Simulation summary

- monoclinic P21/c Hf₀.₅Zr₀.₅O₂ with 6.25% cation-site Pr doping and 1.56% of O sites vacant for charge compensation, relaxed lattice parameters and positions (zero stress), one Hf₁₅Zr₁₅Pr₂O₆₃ SQS, no configurational averaging: DFT-PBEsol (remark: not checked against measurements) short lattice constant of the pseudocubic cell 5.148 Å, intermediate axis length of the pseudocubic unit cell 5.221 Å, pseudocubic long-axis length 5.312 Å
- ZrO₂ in the tetragonal P42/nmc structure with Al replacing 12.5% of the cations, charge-balanced by vacancies on 3.12% of the O sites, epitaxially strained to the (001) plane of the polar phase at +2% biaxial strain, in its own lowest-energy orientation, single Zr₂₈Al₄O₆₂ SQS: DFT-PBEsol (remark: not checked against measurements; the tetragonal cell is distorted, and is tetragonal only on average) short lattice constant of the pseudocubic cell 5.028 Å, intermediate axis length of the pseudocubic unit cell 5.109 Å, pseudocubic long-axis length 5.366 Å
- orthorhombic ZrO₂ (space group Pbca, antipolar), in-plane cell vectors of the polar phase's (101) plane scaled by +1% biaxial strain, own orientation of lowest energy: DFT-PBEsol (remark: not checked against measurements) short lattice constant of the pseudocubic cell 5.043 Å, intermediate axis length of the pseudocubic unit cell 5.101 Å, pseudocubic long-axis length 5.269 Å
- Sn-doped tetragonal ZrO₂ (P42/nmc) with 6.25% of the cation sites substituted, epitaxially strained to the (001) plane of the polar phase at 0% biaxial strain, in its own lowest-energy orientation, single Zr₃₀Sn₂O₆₄ SQS: DFT (r2SCAN) (remark: not checked against measurements) short lattice constant of the pseudocubic cell 5.068 Å, intermediate axis length of the pseudocubic unit cell 5.098 Å, pseudocubic long-axis length 5.297 Å
- N-doped antipolar Pbca HfO₂ (3.12% of anion sites) with charge-compensating vacancies on 1.56% of the O sites, lattice-matched to the (001) plane of the polar phase at -2% biaxial strain, in its own lowest-energy orientation, Hf₃₂O₆₁N₂ supercell: r²SCAN+rVV10 (remark: not checked against measurements) short lattice constant of the pseudocubic cell 4.919 Å, intermediate axis length of the pseudocubic unit cell 5.123 Å, pseudocubic long-axis length 5.231 Å
- antipolar orthorhombic (Pbca) ZrO2 with K on 6.25% of the cation sites and compensating vacancies on 4.69% of the O sites, stress-free, one quasi-random Zr30K2O61 cell: DFT (LDA) (remark: not checked against measurements) short lattice constant of the pseudocubic cell 4.973 Å, intermediate axis length of the pseudocubic unit cell 5.094 Å, pseudocubic long-axis length 5.224 Å
- antipolar o-Hf₀.₅Zr₀.₅O₂ (Pbca) containing 6.25% La and 3.12% Ce on a cation basis plus compensating V_O on 1.56% of the O sublattice, relaxed lattice parameters and positions (zero stress), one Zr₁₅Hf₁₄La₂CeO₆₃ SQS, no configurational averaging: DFT-PBEsol (remark: not checked against measurements) short lattice constant of the pseudocubic cell 5.052 Å, intermediate axis length of the pseudocubic unit cell 5.127 Å, pseudocubic long-axis length 5.265 Å
- Ca,W co-doped antipolar orthorhombic Pbca ZrO₂ with 6.25% Ca and 6.25% W on the cation sites, relaxed lattice parameters and positions (zero stress), one Zr₂₈Ca₂W₂O₆₄ SQS, no configurational averaging: DFT-PBEsol (remark: not checked against measurements) short lattice constant of the pseudocubic cell 5.029 Å, intermediate axis length of the pseudocubic unit cell 5.082 Å, pseudocubic long-axis length 5.244 Å
- polar orthorhombic (Pca21) HfO2 with La on 6.25% of the cation sites and compensating vacancies on 1.56% of the O sites, clamped to the polar phase's (111) plane at +1% biaxial strain, in its own lowest orientation, one quasi-random Hf30La2O63 cell: r²SCAN+rVV10 (remark: not checked against measurements) short lattice constant of the pseudocubic cell 5.066 Å, intermediate axis length of the pseudocubic unit cell 5.109 Å, pseudocubic long-axis length 5.284 Å
- antipolar orthorhombic (Pbca) ZrO2 with N on 1.56% of the anion sites and Cl on 1.56% of the anion sites, Zr₃₂O₆₂NCl supercell, zero stress: DFT (LDA) (remark: not checked against measurements) short lattice constant of the pseudocubic cell 5.005 Å, intermediate axis length of the pseudocubic unit cell 5.049 Å, pseudocubic long-axis length 5.225 Å
- antipolar orthorhombic (Pbca) Hf0.5Zr0.5O2 with La on 3.12% of the cation sites and F on 1.56% of the anion sites, stress-free, one quasi-random Zr16Hf15LaO63F cell: DFT-PBEsol (remark: not checked against measurements) short lattice constant of the pseudocubic cell 5.032 Å, intermediate axis length of the pseudocubic unit cell 5.083 Å, pseudocubic long-axis length 5.246 Å
- Hf₀.₅Zr₀.₅O₂ + 12.5 at.% Y (cation basis), orthorhombic Pbca, antipolar, with 3.12% of O sites empty to balance the dopant charge, epitaxially strained to the (001) plane of the polar phase at 0% biaxial strain, in its own lowest-energy orientation, single Hf₁₄Zr₁₄Y₄O₆₂ SQS: DFT (LDA) (remark: not checked against measurements) short lattice constant of the pseudocubic cell 5.036 Å, intermediate axis length of the pseudocubic unit cell 5.072 Å, pseudocubic long-axis length 5.195 Å
- HfO₂ in the tetragonal P42/nmc structure with Y replacing 12.5% of the cations, charge-balanced by vacancies on 3.12% of the O sites, epitaxially strained to the (111) plane of the polar phase at -2% biaxial strain, in its own lowest-energy orientation, single Hf₂₈Y₄O₆₂ SQS: DFT (r2SCAN) (remark: not checked against measurements; the tetragonal cell is distorted, and is tetragonal only on average) short lattice constant of the pseudocubic cell 5.101 Å, intermediate axis length of the pseudocubic unit cell 5.113 Å, pseudocubic long-axis length 5.116 Å
- tetragonal (P42/nmc) HfO₂ doped with Sr on 3.12% of the cation sites, with compensating vacancies on 1.56% and uncompensated vacancies on 3.12% of the O sites, relaxed lattice parameters and positions (zero stress), one Hf₃₁SrO₆₁ SQS, no configurational averaging: DFT (r2SCAN) (remark: not checked against measurements; the tetragonal cell is distorted, and is tetragonal only on average) short lattice constant of the pseudocubic cell 5.084 Å, intermediate axis length of the pseudocubic unit cell 5.094 Å, pseudocubic long-axis length 5.158 Å
- antipolar orthorhombic (Pbca) HfO2 with Sc on 6.25% of the cation sites and H on 3.12% of the anion sites, stress-free, one quasi-random Hf30Sc2O62H2 cell: DFT (r2SCAN) (remark: not checked against measurements) short lattice constant of the pseudocubic cell 5.003 Å, intermediate axis length of the pseudocubic unit cell 5.066 Å, pseudocubic long-axis length 5.221 Å
- HfO₂ + 6.25 at.% Sc (cation basis), orthorhombic Pbca, antipolar, with 1.56% of O sites empty to balance the dopant charge, epitaxially strained to the (111) plane of the polar phase at -2% biaxial strain, in its own lowest-energy orientation, single Hf₃₀Sc₂O₆₃ SQS: DFT-PBEsol (remark: not checked against measurements) short lattice constant of the pseudocubic cell 4.963 Å, intermediate axis length of the pseudocubic unit cell 5.022 Å, pseudocubic long-axis length 5.182 Å
- polar orthorhombic (Pca21) ZrO2 with Ba on 6.25% of the cation sites and compensating vacancies on 3.12% of the O sites, clamped to the polar phase's (111) plane at +2% biaxial strain, in its own lowest orientation, one quasi-random Zr30Ba2O62 cell: DFT (LDA) (remark: not checked against measurements; the best-oriented polar phase is strongly distorted) short lattice constant of the pseudocubic cell 5.057 Å, intermediate axis length of the pseudocubic unit cell 5.130 Å, pseudocubic long-axis length 5.235 Å
- monoclinic P21/c ZrO₂ with 12.5% cation-site Y doping and 3.12% of O sites vacant for charge compensation, epitaxially strained to the (001) plane of the polar phase at 0% biaxial strain, in its own lowest-energy orientation, single Zr₂₈Y₄O₆₂ SQS: DFT (r2SCAN) (remark: not checked against measurements) short lattice constant of the pseudocubic cell 5.112 Å, intermediate axis length of the pseudocubic unit cell 5.298 Å, pseudocubic long-axis length 5.347 Å
- Sc,W co-doped antipolar orthorhombic Pbca Hf₀.₅Zr₀.₅O₂ with 12.5% Sc and 6.25% W on the cation sites, relaxed lattice parameters and positions (zero stress), one Hf₁₃Zr₁₃Sc₄W₂O₆₄ SQS, no configurational averaging: DFT (r2SCAN) (remark: not checked against measurements) short lattice constant of the pseudocubic cell 5.010 Å, intermediate axis length of the pseudocubic unit cell 5.066 Å, pseudocubic long-axis length 5.232 Å
- Sc/Mo co-doped tetragonal Hf₀.₅Zr₀.₅O₂ (P42/nmc) with 12.5% Sc and 6.25% Mo on the cation sites, relaxed lattice parameters and positions (zero stress), one Hf₁₃Zr₁₃Sc₄Mo₂O₆₄ SQS, no configurational averaging: hybrid DFT (HSE06) (remark: not checked against measurements; the tetragonal cell is distorted, and is tetragonal only on average) short lattice constant of the pseudocubic cell 5.062 Å, intermediate axis length of the pseudocubic unit cell 5.079 Å, pseudocubic long-axis length 5.186 Å
- tetragonal (P42/nmc) HfO2 with Ca on 6.25% of the cation sites and Ta on 12.5% of the cation sites, stress-free, one quasi-random Hf26Ta4Ca2O64 cell: r²SCAN+rVV10 (remark: not checked against measurements; the tetragonal cell is distorted, and is tetragonal only on average) short lattice constant of the pseudocubic cell 5.052 Å, intermediate axis length of the pseudocubic unit cell 5.076 Å, pseudocubic long-axis length 5.266 Å
- Y,P co-doped antipolar orthorhombic Pbca HfO₂ with 3.12% Y and 3.12% P on the cation sites, relaxed lattice parameters and positions (zero stress), one Hf₃₀YPO₆₄ SQS, no configurational averaging: DFT-PBEsol (remark: not checked against measurements) short lattice constant of the pseudocubic cell 4.999 Å, intermediate axis length of the pseudocubic unit cell 5.072 Å, pseudocubic long-axis length 5.237 Å
- tetragonal (P42/nmc) HfO2 with Al on 3.12% of the cation sites, Y on 3.12% of the cation sites and compensating vacancies on 1.56% of the O sites, stress-free, one quasi-random Hf30AlYO63 cell: DFT (r2SCAN) (remark: not checked against measurements; the tetragonal cell is distorted, and is tetragonal only on average) short lattice constant of the pseudocubic cell 5.078 Å, intermediate axis length of the pseudocubic unit cell 5.087 Å, pseudocubic long-axis length 5.205 Å
- Hf₀.₅Zr₀.₅O₂ + 12.5 at.% Sc (cation basis), orthorhombic Pbca, antipolar, with 3.12% of O sites empty to balance the dopant charge, epitaxially strained to the (111) plane of the polar phase at -2% biaxial strain, in its own lowest-energy orientation, single Hf₁₄Zr₁₄Sc₄O₆₂ SQS: r²SCAN+rVV10 (remark: not checked against measurements) short lattice constant of the pseudocubic cell 4.979 Å, intermediate axis length of the pseudocubic unit cell 5.055 Å, pseudocubic long-axis length 5.178 Å
- polar orthorhombic HfO₂ with Ti substituting for 6.25% of the cations, epitaxially strained to the (001) plane of the polar phase at +2% biaxial strain, in its own lowest-energy orientation, single Hf₃₀Ti₂O₆₄ SQS: DFT-PBEsol (remark: not checked against measurements) short lattice constant of the pseudocubic cell 4.948 Å, intermediate axis length of the pseudocubic unit cell 5.098 Å, pseudocubic long-axis length 5.323 Å
- polar orthorhombic (Pca21) HfO₂ with Ca on 6.25% of the cation sites and compensating vacancies on 3.12% of the O sites, epitaxially strained to the (001) plane of the polar phase at 0% biaxial strain, in its own lowest-energy orientation, single Hf₃₀Ca₂O₆₂ SQS: DFT (LDA) (remark: not checked against measurements) short lattice constant of the pseudocubic cell 4.981 Å, intermediate axis length of the pseudocubic unit cell 5.038 Å, pseudocubic long-axis length 5.190 Å
- monoclinic P21/c ZrO₂ with 6.25% cation-site Ca doping and 3.12% of O sites vacant for charge compensation, epitaxially strained to the (001) plane of the polar phase at 0% biaxial strain, in its own lowest-energy orientation, single Zr₃₀Ca₂O₆₂ SQS: r²SCAN+rVV10 (remark: not checked against measurements) short lattice constant of the pseudocubic cell 5.091 Å, intermediate axis length of the pseudocubic unit cell 5.221 Å, pseudocubic long-axis length 5.346 Å
- P21/c HfO₂ co-doped with 6.25% La on the cation sublattice and 3.12% H on the anion sublattice, relaxed lattice parameters and positions (zero stress), one Hf₃₀La₂O₆₂H₂ SQS, no configurational averaging: DFT-PBEsol (remark: not checked against measurements) short lattice constant of the pseudocubic cell 5.128 Å, intermediate axis length of the pseudocubic unit cell 5.205 Å, pseudocubic long-axis length 5.285 Å
- P21/c Hf₀.₅Zr₀.₅O₂ co-doped with 6.25% La on the cation sublattice and 3.12% Cl on the anion sublattice, relaxed lattice parameters and positions (zero stress), one Hf₁₅Zr₁₅La₂O₆₂Cl₂ SQS, no configurational averaging: hybrid DFT (HSE06) (remark: not checked against measurements) short lattice constant of the pseudocubic cell 5.184 Å, intermediate axis length of the pseudocubic unit cell 5.284 Å, pseudocubic long-axis length 5.317 Å
- Al- and Nb-codoped o-HfO₂ (Pca2₁), Al at 6.25% and Nb at 6.25% of the cation sublattice, epitaxially strained to the (001) plane of the polar phase at -2% biaxial strain, in its own lowest-energy orientation, single Hf₂₈Al₂Nb₂O₆₄ SQS: r²SCAN+rVV10 (remark: not checked against measurements) short lattice constant of the pseudocubic cell 4.879 Å, intermediate axis length of the pseudocubic unit cell 5.130 Å, pseudocubic long-axis length 5.246 Å
- (Sc, Mo) co-doped monoclinic HfO₂ (P21/c) with 12.5% Sc and 6.25% Mo on the cation sites, relaxed lattice parameters and positions (zero stress), one Hf₂₆Sc₄Mo₂O₆₄ SQS, no configurational averaging: hybrid DFT (HSE06) (remark: not checked against measurements) short lattice constant of the pseudocubic cell 5.108 Å, intermediate axis length of the pseudocubic unit cell 5.156 Å, pseudocubic long-axis length 5.291 Å
- monoclinic P21/c HfO₂ with 12.5% cation-site Sc doping and 3.12% of O sites vacant for charge compensation, epitaxially strained to the (001) plane of the polar phase at 0% biaxial strain, in its own lowest-energy orientation, single Hf₂₈Sc₄O₆₂ SQS: DFT-PBEsol (remark: not checked against measurements) short lattice constant of the pseudocubic cell 5.027 Å, intermediate axis length of the pseudocubic unit cell 5.202 Å, pseudocubic long-axis length 5.269 Å